DFT results

Crystal & Symmetry & Case & Functional & Elastic strain energy [meV per atom] & Axial stress under uniaxial loading (tensile positive) [GPa] \\
\hline
CdAs2 & I4122 & +0.8% uniaxial strain along [001] & DFT-LDA & 0.287 & 0.514 \\